DFT results

* gaseous CF3CHFCHF2, name: 1,1,1,2,3,3-hexafluoropropane: ωB97M-V//ωB97X-D3(BJ) adiabatic ionization energy 11.74 eV